Simulation summary

[r²SCAN+rVV10] bilayer ZnBr₂ in the CdI₂ structure, parallel, AbC BcA stacked, registry given bottom first, anions in caps (remark: rough, as the fitted sliding curve is poor): ω_shear (rigid layers) = 13.1 1/cm